r²SCAN gives an O atom (bonded to 3 In and 1 Zn; 3.09 Å from the defect) at an O vacancy (charge +2; the missing O was bonded to 4 In; nearest metals In at 2.1 Å, In at 2.2 Å, In at 2.5 Å, In at 2.7 Å and In at 3.0 Å) in non-crystalline In–Ga–Zn oxide with [In]:[Ga]:[Zn] = 10:1:1 (remark: not checked against measurements; a learned potential made the glass; includes a lasting rearrangement of the glass; without the cell's charged background, about 0.2 eV higher per unit of positive charge; with the core hole its sign may differ) an initial-state contribution to the O 1s binding energy shift from the average over O atoms in the defect-free film of 0.11 eV and an O 1s BE shift (initial state only, same atom, defective minus pristine) of -0.34 eV.
r²SCAN predicts that an O atom (neighbours Zn at 1.94 Å (which has 4 O), Zn at 1.95 Å (5 O), Zn at 1.96 Å (4 O), Zn at 2.02 Å (4 O)) in amorphous In-Ga-Zn oxide (In:Ga:Zn = 2:1:2) (defect-free, quenched sample 5) (remark: not checked against measurements; a learned potential made the glass) has an initial-state contribution to the O 1s binding energy shift from the average over O atoms in the defect-free film of 0.16 eV.
r²SCAN predicts that an O atom (neighbours Ga at 1.85 Å (which has 4 O), In at 2.19 Å (5 O), In at 2.20 Å (6 O), In at 2.39 Å (6 O); 2.52 Å from the defect) at an O vacancy (charge +2; the missing O was bonded to 3 In; nearest metals In at 1.8 Å, In at 2.1 Å, In at 2.5 Å, In at 3.3 Å and Ga at 3.3 Å) in amorphous indium-gallium oxide (2:1 In:Ga) (remark: not checked against measurements; a learned potential made the glass; includes a lasting rearrangement of the glass; without the cell's charged background, about 0.2 eV higher per unit of positive charge; with the core hole its sign may differ) has an initial-state contribution to the O 1s binding energy shift from the average over O atoms in the defect-free film of 0.55 eV and an O 1s BE shift (initial state only, same atom, defective minus pristine) of 0.67 eV.
r²SCAN gives an O atom (bonded to 1 Ga and 2 Zn; 3.32 Å from the defect) at an O vacancy with one H 3.9 Å away (charge -1; as H on metal; the missing O was bonded to 4 Zn; the metals nearest to the vacant site are Zn at 1.6 Å, Zn at 1.8 Å, Zn at 1.9 Å, Zn at 2.1 Å and Zn at 2.9 Å) in amorphous Ga-Zn oxide (Ga:Zn = 1:2) (remark: not checked against measurements; a learned potential made the glass; it may ionize in a larger cell; metals trap two of the electrons, and in HSE06 such forms are almost never as stable as charge +1; without the cell's charged background, about 0.2 eV higher per unit of positive charge; with the core hole its sign may differ) an initial-state contribution to the O 1s binding energy shift from the average over O atoms in the defect-free film of -0.43 eV and an O 1s BE shift (initial state only, same atom, defective minus pristine) of -0.05 eV.